compound  system  theory  remark  quadrupole coupling C_Q of ¹¹⁵In [MHz]
reduced-density amorphous InGaZnO4 (ρ = 4.75 g cm⁻³)  In atom (bonded to 5 O; 2.58 Å from the defect) at interstitial H (charge -1; as a hydroxyl; nearest metals Zn at 2.4 Å, In at 2.6 Å, In at 2.6 Å, In at 2.9 Å and Zn at 3.2 Å)  HSE06 on r2SCAN geometries  such values missed their lab check, which had only other elements; a learned potential made the glass; it may ionize in a larger cell; metals trap two of the electrons, and in HSE06 such forms are almost never as stable as charge +1  -174